Simulation summary

According to r²SCAN-D4//ωB97X-D3(BJ), the gas-phase DEA reaction WFCl5 + e⁻ → WFCl4⁻ + Cl (remark: not checked against measurements) has a reaction threshold energy from thermochemistry at 0 K of -0.35 eV.
According to transition-state theory on rev-vdW-DF2//r²SCAN+rVV10, tetrakis(tert-butoxo)hafnium adsorbed on a full inhibitor layer of pyridine (bound by pyridine → C5H4N* + ½ H2; 4.7 per nm²) on bare Cu(111) (1.48 nm² cell, gas at 10 Pa) (remark: not checked against measurements; with estimated vibrations) has a log10 of the equilibrium site occupancy (fraction of sites) by the intact molecule at 250 °C, neglecting reactions of -10.9.
According to RPBE, off-center F on Co's site in CoSi2 (Fm-3m) (remark: not checked against measurements) has a formation energy relative to the most stable F site in the extreme Co-rich limit, where a native defect has zero formation energy of 0.00 eV, a formation energy relative to the most stable F site in the extreme Si-rich limit, where a native defect has zero formation energy of 0.00 eV and a ΔEf relative to the most stable F site (midpoint chemical potentials) of 0.00 eV.
At the ωB97M-V/C-PCM//B3LYP-D4 level, the combined attack of HF and H3O⁺ on a SiF3-OSiH3 cluster representing SiO2 with Si–O bond rupture in aqueous medium (microsolvated by 3 additional H2O, c(preassociated etchant) = 1 mol/L, associative path) (remark: this method missed its lab check) shows a Gibbs energy of activation at 25 °C taken as the largest increase from the reactants or any preceding minimum of 54.1 kJ/mol and a log10 of the pseudo-first-order Eyring rate constant per bond in s⁻¹ at 25 °C and 1 mol/L preassociated etchant of 3.3.
At the B3LYP-D4/C-PCM with no outer waters level, Fe(C2H9N2)(OH)(H2O)4³⁺ (aq) (octahedral, sextet, ligand bound by 1 amine N, protonated at amine N; ligand, in any protonation state: ethylenediamine) shows a distance from the most positive H to its bonded O atom of 0.972 Å, a zero-point vibrational energy (ZPVE) of 629.0 kJ/mol and a Fe coordination number of 6.
At the r²SCAN+rVV10 with HSE06 band edges level, interstitial Pt in α-SnO (P4/nmm) (in the growth that favours it most, with chemical potentials relative to the elements of -1.37 eV for Pt) (remark: an unsure finite-size correction; a lower state may be missing; not checked against measurements) shows a formation energy at the VBM for charge state +2 of 3.48 eV, a formation energy at the VBM for charge state +1 of 3.01 eV, a formation energy at the VBM for charge state 0 of 2.96 eV and a midgap formation energy of 2.96 eV.
At the ωB97M-V/SMD//B3LYP-D4 with no outer waters level, [Ru(NH2OH)2(H2O)4]³⁺ + NH2OH ⇌ [Ru(NH2OH)3(H2O)3]³⁺ + H2O in water (ligand, in any protonation state: hydroxylamine) (remark: this method missed its lab check; the method's mean absolute error on like measurements is 8.1 log units) shows a log10 of the complex formation constant at 25 °C of 7.6 and a standard reaction free energy ΔG° at 25 °C of -43.3 kJ/mol.
At the hybrid DFT (HSE06) level, amorphous Ga2O3 (remark: a learned potential made the glass) shows a relative contribution of Ga orbitals to the top valence state of 5 % and a relative contribution of O orbitals to the top valence state of 95 %.
At the DFT (r2SCAN) level, S substituting for Sc at the Σ5 (210)[001] symmetric tilt grain boundary in L12 Al3Sc (solute coverage 2.68 atoms/nm²) shows a min. S-Al interatomic distance, d_min of 2.54 Å, a min. S-Sc interatomic distance, d_min of 2.76 Å, a S solute Bader net charge of -1.85 e and an additional expansion perpendicular to the boundary plane vs. the clean boundary of 0.07 Å.
According to PBE0-D3(BJ)//ωB97X-D3(BJ), gaseous CoI(CO)3 (name: tricarbonyliodocobalt) (remark: not checked against measurements; probably a little low, as the bonds to iodine come out too short) has an anion vertical electron detachment energy (VEDE) of 2.57 eV.
According to ωB97M-V/SMD//B3LYP-D4, the splitting of the Si–O linkage of Si(NHSiH3)(OSiH3)(OH)-OSiH3 (a molecular model of silicon oxynitride) by the OH⁻ anion in aqueous media (3 additional explicit water molecules, 1 M etchant, associative mechanism) (remark: this method missed its lab check) has a Gibbs energy of activation at 25 °C taken as the largest increase from the reactants or any preceding minimum of 45.3 kJ/mol, a log10 of the pseudo-first-order Eyring rate constant per bond in s⁻¹ at 25 °C and 1 mol/L etchant of 4.9 and a log_10 of the per-bond second-order Eyring rate constant (M⁻¹ s⁻¹) at 25 °C in the dilute limit of 6.6.
According to HSE06-D3(BJ)//r²SCAN+rVV10, the reaction Bi (adatom) + As (top layer) → Bi (top layer) + As (adatom) (an adatom's exchange into the top layer) on clean GaAs(110) (1.35 nm² cell) (remark: not checked against measurements; a lower path may exist) has an activation energy Ea of 1.57 eV and an activation energy of the reverse reaction of 0.73 eV.